Calculated properties

formula & system & functional & remark & summed spin population Σρ(Al) [electrons] & summed spin population Σρ(H) [electrons] & summed spin population Σρ(N) [electrons] & summed spin population Σρ(Y) [electrons] \\
\hline
w-aluminum nitride & hydrogen–yttrium complex (H_i–Y_Al), q = 0, S = 1/2, approximate Cs symmetry & DD-PBE0 on HSE06 geometries & this charge is never the stable one & 0.06 & 0.53 & 0.40 & 0.02 \\